orthorhombic Sr₂PdNiAs₄ (Amm2), (0 1 0) slab, 11.1 Å slab
functional: r2SCAN
electron work function: 3.60 eV

Ru3Pt5Al8 (Pm-3m)
functional: PET-OMat-S (machine-learned potential)
Voigt–Reuss–Hill shear modulus: 59.90 GPa
isotropic Young's modulus in the Voigt–Reuss–Hill (VRH) scheme: 162.8 GPa
elastic stiffness coefficient c11: 229.3 GPa
elastic stiffness coefficient c12: 173.9 GPa
elastic stiffness coefficient c44: 99.78 GPa
ω_max(Γ) of the simulation cell: 369.3 cm-1